{"formula": "Ta5Mo", "sg": "P4/mmm", "xc": "PET-MAD-S 1.6 (machine-learned potential)", "ΔHf [eV per atom]": -0.1}
{"formula": "Al2Cu3Ir", "sg": "Cmmm, no. 65", "xc": "PBEsol", "ΔHf [eV per atom]": -0.3}
{"formula": "AgSrP", "sg": "P-6m2, no. 187", "xc": "mBEEF", "ΔHf [eV per atom]": -0.8}
{"formula": "NbHfCN", "sg": "P-6m2, no. 187", "xc": "HSE06", "remark": "doubtful: it includes the strain energy of another functional's geometry", "ΔHf [eV per atom]": -1.1}
{"formula": "LiGeAs", "sg": "R-3m, no. 166", "xc": "LDA", "remark": "doubtful: it includes the strain energy of another functional's geometry", "ΔHf [eV per atom]": -0.3}
{"formula": "Mn3Ge", "sg": "P63/mmc, no. 194", "xc": "vdW-DF2", "ΔHf [eV per atom]": 0.1}
{"formula": "MnPbSeTe", "sg": "P4mm", "xc": "optB88-vdW", "remark": "not the ground state; doubtful: it includes the strain energy of another functional's geometry", "ΔHf [eV per atom]": -0.2}
{"formula": "YLa2Al", "sg": "P4/mmm, no. 123", "xc": "LDA", "ΔHf [eV per atom]": -0.1}
{"formula": "InSiCN", "sg": "P3m1, no. 156", "xc": "r2SCAN", "ΔHf [eV per atom]": -0.2}
{"formula": "Ir6Hf3In2Mg", "sg": "Immm, no. 71", "xc": "PBEsol", "ΔHf [eV per atom]": -0.7}
{"formula": "PbMgSnHgTe4", "sg": "P2/m", "xc": "r2SCAN", "ΔHf [eV per atom]": -0.4}
{"formula": "ZrGe2O6", "sg": "P-31m, no. 162", "xc": "WC", "remark": "doubtful: it includes the strain energy of another functional's geometry", "ΔHf [eV per atom]": -2.3}
{"formula": "Ti2MoHfN4", "sg": "Pmmm, no. 47", "xc": "r2SCAN", "ΔHf [eV per atom]": -1.5}
{"formula": "AuPdTi", "sg": "I4mm, no. 107", "xc": "MACE-MPA-0 (machine-learned potential)", "ΔHf [eV per atom]": -0.6}
{"formula": "MgCaSb", "sg": "I4/mmm, no. 139", "xc": "optB88-vdW", "ΔHf [eV per atom]": -0.8}
{"formula": "SrCsH2F", "sg": "P4/mmm, no. 123", "xc": "PET-MAD-S 1.6+D3(BJ) (machine-learned potential)", "ΔHf [eV per atom]": -1.6}
{"formula": "PbBaTe2", "sg": "R3m, no. 160", "xc": "PBEsol", "ΔHf [eV per atom]": -1.0}
{"formula": "BiLaO4", "sg": "I41/a, no. 88", "xc": "PBEsol", "ΔHf [eV per atom]": -2.0}
{"formula": "SrAlZn2Ga", "sg": "Imm2", "xc": "WC", "ΔHf [eV per atom]": -0.3}
{"formula": "chalcopyrite MgGeSb2", "xc": "LDA", "remark": "doubtful: it includes the strain energy of another functional's geometry", "ΔHf [eV per atom]": 0.0}
{"formula": "Li6S2Se", "sg": "I4/mmm, no. 139", "xc": "r2SCAN", "ΔHf [eV per atom]": -1.5}
{"formula": "Ga2AlAsSb2", "sg": "Imm2", "xc": "r2SCAN", "ΔHf [eV per atom]": -0.3}
{"formula": "Au2Cs3Br", "sg": "Immm, no. 71", "xc": "vdW-DF3-opt2", "ΔHf [eV per atom]": -0.9}
{"formula": "Bi2Br4ICl", "sg": "Cm", "xc": "LDA", "ΔHf [eV per atom]": -1.0}
{"formula": "NbLaO4", "sg": "P2/c, no. 13", "xc": "LDA", "remark": "doubtful: it includes the strain energy of another functional's geometry", "ΔHf [eV per atom]": -3.5}
{"formula": "Li2BeSnSe4", "sg": "I-4", "xc": "r2SCAN+D3(BJ)", "remark": "doubtful: it includes the strain energy of another functional's geometry", "ΔHf [eV per atom]": -1.0}
{"formula": "ordered Mg0.5Cd0.5Se", "sg": "Cm, no. 8", "xc": "r2SCAN", "ΔHf [eV per atom]": -1.1}
{"formula": "CaLaZn4", "sg": "F-43m", "xc": "PET-OMat-S (machine-learned potential)", "ΔHf [eV per atom]": -0.3}
{"formula": "Fe2YSiP", "sg": "I4mm, no. 107", "xc": "r2SCAN+rVV10", "ΔHf [eV per atom]": -0.8}
{"formula": "Al2ZnNiSr", "sg": "I4mm, no. 107", "xc": "PBEsol", "ΔHf [eV per atom]": -0.3}
{"formula": "TaHfB4", "sg": "P6/mmm, no. 191", "xc": "RPA@r2SCAN", "ΔHf [eV per atom]": -0.9}
{"formula": "Sr2GaO4", "sg": "I4/mmm", "xc": "r2SCAN", "ΔHf [eV per atom]": -2.4}